First-principles data

orthorhombic Pd₃S (Cmcm, No. 63), P-for-S substitution (P_S), 1 in 8
functional: PBEsol
average DOS within approximately ±0.4 eV of the Fermi level: 0.566 states/eV per atom

tetragonal Y₄AuAg₃ (P4/mmm, No. 123), neutral Y interstitial (Yᵢ), 32-atom cell
functional: r2SCAN
average DOS within approximately ±0.4 eV of the Fermi level: 0.670 states/eV per atom

rhombohedral La₂Co₂Si (R-3m, No. 166)
functional: LDA
average DOS within approximately ±0.4 eV of the Fermi level: 1.072 states/eV per atom

monoclinic Ni₂CuAl₃ (P2₁/m, No. 11), neutral O interstitial (Oᵢ), 24-atom cell
functional: r2SCAN
average DOS within approximately ±0.4 eV of the Fermi level: 0.284 states/eV per atom

cubic FeGa₄ (Im-3m, No. 229), neutral Fe monovacancy (V_Fe), 25-atom cell
functional: PBEsol
average DOS within approximately ±0.4 eV of the Fermi level: 0.538 states/eV per atom
DOS spin polarization near EF: -1.64 %
net spin magnetization integrated over the cell: 1.374 Bohr magnetons
largest atomic spin magnetic moment: 0.597 Bohr magnetons

tetragonal In₃SbSe₂ (I4/mmm, No. 139), neutral Se interstitial (Seᵢ), 30-atom cell
functional: LDA
average DOS within approximately ±0.4 eV of the Fermi level: 0.327 states/eV per atom

Heusler TaCo₂Al, Cd-for-Al substitution (Cd_Al), 1 in 8
functional: optB86b-vdW
average DOS within approximately ±0.4 eV of the Fermi level: 0.578 states/eV per atom
net spin magnetization integrated over the cell: 14.46 Bohr magnetons
largest atomic spin magnetic moment: 0.913 Bohr magnetons

Zr2Ir6B (Fm-3m)
functional: r2SCAN
average DOS within approximately ±0.4 eV of the Fermi level: 0.368 states/eV per atom